Calculated properties

sodium yttrium scandium sulfide (Na$_{3}$YSc$_{2}$S$_{6}$) (C2/m) was studied in r2SCAN, where its average Bader volume of Na equals 9.1 Å^3, its average Bader volume of Y equals 14.0 Å^3, its average Bader volume of Sc equals 10.2 Å^3 and its average Bader volume of S equals 31.6 Å^3.
yttrium rhodium germanide (Y$_{3}$Rh$_{2}$Ge$_{7}$) (Cmmm) was studied in r2SCAN, where its mean atomic volume equals 19.3 Å3/atom.
thallium bismuth uranium oxide (TlBi$_{2}$UO$_{8}$) (Cmmm) was studied in r2SCAN, where its mean atomic volume equals 15.4 Å3/atom.
Ba$_{3}$Y$_{2}$O$_{5}$Cl$_{2}$ (I4/mmm) was studied in r2SCAN, where its Y–O nearest-neighbor distance equals 2.13 Å, its Ba–O nearest-neighbor distance equals 2.74 Å and its Y–Cl nearest-neighbor distance equals 2.99 Å.
Within r2SCAN, yttrium rhodium aluminum germanide (Y$_{2}$Rh$_{4}$AlGe$_{3}$) (P$\bar{4}$m2) is found to have a 4d orbital population per Y atom (occupied states) of 1.9, an E$_{F}$-referenced center of mass of the occupied Y 4d partial DOS of -2.64 eV, a 4d orbital population per Rh atom (occupied states) of 8.4, an E$_{F}$-referenced center of mass of the occupied Rh 4d partial DOS of -2.91 eV, a 3p orbital population per Al atom (occupied states) of 2.0 and an E$_{F}$-referenced center of mass of the occupied Al 3p partial DOS of -3.59 eV.
EuGe2O5 (C2/c) was studied in r2SCAN, where its europium electric field gradient (V$_{zz}$) equals 22.6 ×10²¹ V/m², its europium electric field gradient (EFG) asymmetry parameter equals 0.17, its size of the Eu NMR quadrupolar coupling C$_{Q}$ equals 493 MHz and its highest zero-field quadrupole resonance frequency of the Eu nuclei equals 147 MHz.
CePd₆Cd (#123) was studied in r2SCAN, where its average partial charge on cerium by Bader partitioning equals 1.49 e, its average partial charge on palladium by Bader partitioning equals -0.34 e and its average partial charge on cadmium by Bader partitioning equals 0.52 e.
Within r²SCAN+rVV10, HfInBi2 (R-3m) is found to have a CIELAB lightness of 84, an a* of 0.00, a CIE b* of 1 and a C* (CIELAB color) of 1.
lithium lead vanadium chloride (LiPbVCl$_{6}$) (P312) was studied in r²SCAN+U, where its size of the Cl NMR quadrupolar coupling C$_{Q}$ equals 19.7 MHz and its highest zero-field quadrupole resonance frequency of the Cl nuclei equals 10.4 MHz.
Within r2SCAN, intermetallic Sr$_{3}$Pt$_{4}$In$_{2}$ (C2/m) is found to have an indium electric field gradient (V$_{zz}$) of 19.0 ×10²¹ V/m², an indium electric field gradient (EFG) asymmetry parameter of 0.23, a size of the In NMR quadrupolar coupling C$_{Q}$ of 356 MHz and a highest zero-field quadrupole resonance frequency of the In nuclei of 59.0 MHz.
Within r2SCAN, titanium tantalum platinum nitride (Ti$_{2}$TaPtN) (P4/mmm) is found to have a titanium 3d density of states at the Fermi energy per eV per titanium atom of 0.87, a tantalum 5d density of states at the Fermi energy per eV per tantalum atom of 0.60, a platinum 5d density of states at the Fermi energy per eV per platinum atom of 0.30 and a nitrogen 2p density of states at the Fermi energy per eV per nitrogen atom of 0.039.
Within r²SCAN+rVV10, vanadium pentachloride (P$\bar{1}$) is found to have a slope of E$_{g}$ versus pressure of -47.0 meV/GPa, a theoretical V(dE_g/dV) of 0.70 eV, a theoretical hydrostatic deformation potential of the lowest direct gap (dE/d ln V) of 0.16 eV and a hydrostatic bulk modulus of 14.9 GPa.